## uranium nitride chloride (UNCl) (P4/nmm)
LDA results
maximum local spin moment: 1.807 Bohr magnetons

## Zr₄N₃ (R3m), +1.6% biaxial strain in the (0001) plane
PBEsol results
mean atomic volume: 13.8 A^3/atom

## C8H26Al2N4 (P-1)
mBEEF results
remark: doubtful: it includes the strain energy of another functional's geometry
E_form: -0.23 eV atom⁻¹

## Ba3CrN3 (Cmcm)
MS-B86bl results
calculated bandgap energy: 0.00 eV

## Sn2S2SeTe (P21/m)
HSE06 results
calculated bandgap energy: 0.00 eV

## Ge₂Bi₂Se₅, two-dimensional (2D) nanosheet
mTASK results
IP: 5.41 eV

## Au9CuNi2 (Cmmm)
r2SCAN+rVV10 results
electronic density of states near the Fermi level (within about 0.4 eV): 0.519 states/eV per atom

## Tl₂MnSnTe₄ (I-42m), +2% biaxial strain in the (001) plane
HSEsol results
calculated bandgap energy: 1.09 eV

## GeTiO₃ (P4mm), on the lattice of GeZrO3
HLE17 results
onset of the high-absorption region (α ≥ 10/μm): 2.799 eV
589 nm reflectivity: 18.40 %
refractive index n (λ = 589 nm): 2.503
extinction coefficient k at 589 nm: 0.000
refractive index n (λ = 193 nm): 2.300
extinction coefficient k at 193 nm: 1.575

## Pb₄STe₃ (R3m)
r2SCAN results
bulk modulus K: 35 GPa

## TaAu₅ (P4/mmm)
PET-OMat-S (machine-learned potential) results
elastic constant C44: 21.85 GPa
Poisson's ratio from the Hill-averaged bulk and shear moduli: 0.430
polycrystalline longitudinal elastic wave velocity v_l: 3.077 km/s
polycrystalline shear wave velocity: 1.081 km/s
θ_D^el: 139.8 K

## C₂₀H₁₆Br₂ (P-1), +1.5% biaxial strain in the (001) plane
r2SCAN+D3(BJ) results
remark: doubtful
reciprocal of the direction-averaged inverse hole effective mass: 5.426 m_0

## Mn2Pt3 (I4/mmm)
MACE-MPA-0 (machine-learned potential) results
remark: not the ground state
shear modulus (VRH average): 68.23 GPa
E_Hill: 181.9 GPa
elastic constant C11: 264.4 GPa
elastic constant C12: 108.5 GPa
elastic constant C13: 158.8 GPa
elastic constant C33: 266.3 GPa

## Cs₂SrClI₃ (Immm)
PET-OMat-S (machine-learned potential) results
mean atomic volume: 52.3 A^3/atom

## Na₂CdPbO₄ (P2/m)
TPSSh results
calculated direct band gap: 1.522 eV

## K₂Cd₂STeSe (Cm), +1.5% biaxial strain in the (001) plane, other dimensions held
PBE0 results
calculated bandgap energy: 2.81 eV

## MgIn₂ (I4/mmm), +1.5% uniaxial strain along [110]
PBEsol results
average Poisson strain: -0.743 %

## W₃Se₂Te₄ (P3m1), -1.6% uniaxial strain along [1-100]
r2SCAN+rVV10 results
mean atomic volume: 24.5 A^3/atom

## ScTi₃N₄ (P6₃/mmc)
GFN1-xTB (tight binding) results
elastic constant C44: 70.46 GPa
Poisson's ratio from the Hill-averaged bulk and shear moduli: 0.301
polycrystalline longitudinal elastic wave velocity v_l: 7.099 km/s
polycrystalline shear wave velocity: 3.790 km/s
θ_D^el: 591.4 K

## CaAu₅ (P6/mmm)
PET-OMat-S (machine-learned potential) results
mean atomic volume: 21.2 A^3/atom

## Ca₄Ni₄Si₃Ge (R3), on the lattice of Ca4Pt4Si3Ge
HSE12s results
calculated bandgap energy: 0.00 eV

## CaMg₅AlGa (C2/c)
LDA results
mean atomic volume: 22.8 A^3/atom

## Cu₂TiSe₂Te (Imm2), -3% biaxial strain in the (001) plane
HSE06 results
calculated bandgap energy: 1.13 eV

## SnCd₃STe₃ (P3m1), +1.6% biaxial strain in the (11-20) plane
PBEsol results
calculated bandgap energy: 0.00 eV